First-principles data

Mg3HgO4 (Cmmm), neutral V_O defect (next to 2 Hg and 4 Mg), 32-atom cell, from the pure elements
functional: PBE+D3(BJ)
remark: doubtful: it includes the strain energy of another functional's geometry
defect formation enthalpy ΔHf: 3.13 eV

ZrWC (P3m1), (11-20)-oriented surface, 7.9 Å film
functional: DFT-PBE
surface energy σ: 2.59 J/m2

InGa2Al2As5 (Cm), neutral V_As defect (next to 1 Ga and 3 In), 30-atom cell, from the pure elements
functional: PBE+D3(BJ)
remark: doubtful: it includes the strain energy of another functional's geometry
defect formation enthalpy ΔHf: 1.49 eV

WMoSSe3 (Cm), 2D sheet, 2 layers
functional: DFT-HSE06
calculated lowest direct bandgap: 1.845 eV